{"formula": "ordered Hf₀.₅Zr₀.₅O₂", "sg": "Pc, #7", "case": "Si_{Hf}–Al_{Zr} complex, polar orthorhombic phase, Hf and Zr in alternate (001) planes, charge 0, spin 1/2, about C1 symmetry, nucleus: Hf with 7 O at 2.00 to 2.74 Å, 2.74 Å from the atom with the most spin", "xc": "HSE06 hybrid DFT", "remark": "a lower, rearranged state exists", "Voronoi spin population of the atom [electrons]": -0.002, "d-orbital spin population in the atom's PAW sphere [electrons]": -0.002}
{"formula": "zinc-blende InP", "sg": "F4̄3m, #216", "case": "In_{P}, charge +3, spin 1/2, about Cs symmetry, nucleus: In with 3 P at 2.49 to 2.56 Å and 1 In at 2.87 Å, 2.87 Å from the atom with the most spin, mean of 2 alike", "xc": "HSE06 hybrid DFT", "remark": "this charge is never the stable one", "Voronoi spin population of the atom [electrons]": 0.145, "s-projected spin magnetization within the atom's PAW sphere [electrons]": 0.011, "p contribution to the site's PAW-sphere spin magnetisation [electrons]": 0.114, "d-orbital spin population in the atom's PAW sphere [electrons]": 0.016}
{"formula": "c-Si", "case": "Liᵢ–Au_{Si} complex, charge +1, spin 3/2, about C3v symmetry, nucleus: Si with 4 Si at 2.36 Å, 5.96 Å from the atom with the most spin, mean of 6 alike", "xc": "HSE06 hybrid DFT", "remark": "the ground state is unsure", "Voronoi spin population of the atom [electrons]": 0.033, "s-projected spin magnetization within the atom's PAW sphere [electrons]": 0.002, "p contribution to the site's PAW-sphere spin magnetisation [electrons]": 0.014, "d-orbital spin population in the atom's PAW sphere [electrons]": 0.001}
{"formula": "wurtzite ZnO", "sg": "P63mc", "case": "Cu on Zn's site next to In on Zn's site, charge +1, spin 1/2, about C1 symmetry, nucleus: Zn with 4 O at 1.94 to 2.00 Å, 3.34 Å from the atom with the most spin", "xc": "r2SCAN on HSE06 geometries", "Voronoi spin population of the atom [electrons]": 0.000}
{"formula": "alpha-Al2O3", "sg": "R-3c", "case": "La on Al's site next to interstitial O, charge -1, spin 1/2, about C1 symmetry, nucleus: La with 10 O at 2.16 to 2.97 Å, part of the defect, 2.44 Å from the atom with the most spin", "xc": "r2SCAN on HSE06 geometries", "remark": "this charge is never the stable one", "Voronoi spin population of the atom [electrons]": 0.005}
{"formula": "monoclinic ZrO2", "sg": "P21/c", "case": "Cl on O's site next to F on O's site, charge +1, spin 1/2, on the O site with 3 Zr at a mean 2.09 Å and the O site with 3 Zr at a mean 2.09 Å, about C1 symmetry, nucleus: Zr with 7 O at 2.05 to 2.28 Å, 3.18 Å from the atom with the most spin", "xc": "r2SCAN on HSE06 geometries", "Voronoi spin population of the atom [electrons]": 0.117}
{"formula": "hexagonal La₂O₃", "sg": "P3̄m1, #164", "case": "Ge_{La}, charge 0, spin 1/2, about C3v symmetry, nucleus: La with 7 O at 2.39 to 2.74 Å, 5.78 Å from the atom with the most spin, mean of 3 alike", "xc": "r2SCAN on HSE06 geometries", "remark": "this charge is never the stable one", "Voronoi spin population of the atom [electrons]": 0.001}
{"formula": "monoclinic HfO₂", "case": "Ta_{Hf}–Ca_{Hf} complex, charge -2, spin 1/2, about C1 symmetry, nucleus: Hf with 7 O at 2.06 to 2.25 Å, 3.43 Å from the atom with the most spin", "xc": "r2SCAN on HSE06 geometries", "Voronoi spin population of the atom [electrons]": 0.015}
{"formula": "HfSiO₄", "sg": "I4₁/amd, #141", "case": "Sc_{Hf}, charge +1, spin 1, about C1 symmetry, nucleus: Sc with 8 O at 2.05 to 2.77 Å, part of the defect, 2.29 Å from the atom with the most spin", "xc": "HSE06 hybrid DFT", "remark": "a lower, rearranged state exists", "Voronoi spin population of the atom [electrons]": -0.007, "s-projected spin magnetization within the atom's PAW sphere [electrons]": -0.001, "p contribution to the site's PAW-sphere spin magnetisation [electrons]": -0.002, "d-orbital spin population in the atom's PAW sphere [electrons]": -0.008}
{"formula": "beta-Si₃N₄", "sg": "P6₃/m, #176", "case": "O_{N}–Hf_{Si} complex, charge 0, spin 1/2, on the N site with 3 Si at a mean 1.73 Å, about Cs symmetry, nucleus: Si with 4 N at 1.68 to 1.76 Å, 2.95 Å from the atom with the most spin, mean of 2 alike", "xc": "DD-PBE0 on HSE06 geometries", "remark": "this charge is never the stable one", "Voronoi spin population of the atom [electrons]": 0.072}
{"formula": "antiferrodistortive SrTiO₃", "case": "Rh_{Ti}, charge 0, spin 1/2, about C1 symmetry, nucleus: Rh with 6 O at 1.93 to 2.01 Å, part of the defect and with the most spin", "xc": "r2SCAN on HSE06 geometries", "remark": "some of the distortion may be the host's own", "Voronoi spin population of the atom [electrons]": 0.603}
{"formula": "zinc-blende Si₀.₅Ge₀.₅", "case": "Hᵢ–Sn_{Ge} complex, an ordered alloy, charge 0, spin 1/2, about C3v symmetry, nucleus: Ge with 4 Si at 2.39 to 2.41 Å and 1 H at 2.74 Å, 3.88 Å from the atom with the most spin, mean of 3 alike", "xc": "PBEsol on HSE06 geometries", "remark": "this charge is never the stable one; sensitive to the k-mesh", "Voronoi spin population of the atom [electrons]": 0.019}